First-principles data

## diamond cubic elemental silicon (No. 227), Mn substitutional, charge 0, spin 3/2, about C3v symmetry, nucleus: Si with 3 Si at 2.33 to 2.34 Å and 1 Mn at 2.42 Å, 2.42 Å from the atom with the most spin
HSE06 hybrid DFT results
remark: may be spin-contaminated
site spin magnetisation (Voronoi-cell integration): 0.001 electrons
local s-channel spin population (PAW-sphere projection): -0.007 electrons
Np↑ − Np↓ in the atom's PAW sphere: -0.018 electrons
atomic d spin population ρd (PAW sphere): 0.003 electrons

## indium gallium zinc oxide (No. 10), Pt substitutional on Ga, Ga and Zn ordered in rows, charge 0, spin 1/2, about Cs symmetry, nucleus: Pt with 5 O at 2.02 to 2.18 Å, part of the defect and with the most spin
r²SCAN on HSE06 geometries results
remark: transition-metal guests' couplings missed their lab check; much of the isotropic part may be the PAW potential's error; the orbital term is left out, and may be large; in a test radical the isotropic part was over 25% off the all-electron value
isotropic ¹⁹⁵Pt hyperfine coupling constant A_iso: 1514 MHz

## amorphous Si3N4 with 4.3 NH2 and 4.3 NH per nm², reaction Mo(CO)6 → Mo(CO)5* + CO at a full inhibitor layer of 1,2,4-triazole (bound by triazole + NH2* → C2H2N3* + NH3; 3.4 per nm²), 1.16 nm² cell
ωB97M-V//r²SCAN+rVV10 results
remark: not checked against measurements; its edge-sharing tetrahedra may be unusually reactive; one patch of a glass that a learned potential made; the slab has a lower form
transition-state level, with the zero of energy at the separated reactants: 0.83 eV
activation energy Ea referenced to the adsorbed state: 1.58 eV
ΔETS, inhibited minus uninhibited surface, each at its best site: 0.27 eV
adsorbed-product state energy with respect to the isolated reactants: 0.56 eV
reaction energy including product desorption, relative to the separated reactants: 0.71 eV

## coherently strained Os on Rh(100)
r²SCAN+rVV10 results
remark: this method missed its lab check on wetting
formation energy per atom of monolayer 1 relative to the unstrained bulk metal (negative = wetting): 0.82 eV
ΔEf (ML 2) per atom vs. unstrained bulk metal: 0.05 eV
ΔEf (ML 3) per atom vs. unstrained bulk metal: 0.21 eV
change in surface free energy from the first ML at 0 K, with the metal chemical potential set to the bulk metal: 1.84 J m-2
monolayer binding energy per adatom, relative to atoms in vacuum, for the first ML (> 0 if bound): 7.74 eV
burial energy per atom of the first monolayer, below the substrate's top layer: -0.84 eV

## densified glassy SiO2, one CH4 molecule, at one cell's bottleneck, in a ring of 8 Si and 8 O atoms, centred 1.65 Å from the nearest atom of the undisturbed glass, closest contact H to O 1.94 Å
PBE0-D3(BJ) on r²SCAN+rVV10 geometries results
remark: not checked against measurements; the glass is a bond-switching model
Ea for permeation (highest transition state on the easiest route through the glass vs. the free gas): 2.45 eV
diffusion barrier (highest point on the lowest-barrier path through the glass, relative to the lowest-energy site): 2.58 eV

## wurtzite aluminium nitride, vacant Al site, net spin 2 μB at charge +1 and 3 μB at charge 0
r2SCAN meta-GGA results
remark: may be a broken-symmetry spin state; such values missed their lab check
emission FWHM at 0 K for electron capture in charge state +1: 0.43 eV

## monoclinic HfO2 (P21/c), interstitial Rh, net spin 1 μB at charge +2 and 0 μB at charge +1
HISS results
remark: such values missed their lab check
emission FWHM at 0 K for electron capture in charge state +2: 0.52 eV

## amorphous In-Ga oxide (In:Ga = 3:1), O atom (bonded to 3 In and 1 Ga at 2.09 to 2.13 Å), defect-free, quenched sample 1
r2SCAN meta-GGA results
remark: such values missed their lab check; a learned potential made the glass
oxygen-17 quadrupolar coupling C_Q: 1.71 MHz
EFG asymmetry parameter η: 0.45